Calculated properties

When TiV2MoO6 in R3, No. 146 ((11-20) biaxial strain, ε = +2.4%) is calculated with MS-B86bl (remark: doubtful), the magnetization M is 0.20 μB/atom.
We ran r2SCAN on Pt6CuSb in Fm-3m, No. 225 (remark: without LO-TO splitting) and found that its maximum zone-center phonon frequency (no LO-TO splitting) is 195 cm^-1.
When BaPdAg2 in R-3m, No. 166 is calculated with HSE06, the V/N is 26.7 A^3/atom.
When ScAlN2 in P-4m2, No. 115 (+2% (001) biaxial strain, out-of-plane dimension fixed) is calculated with evGW0@r2SCAN, the theoretical band gap Eg is 3.54 eV.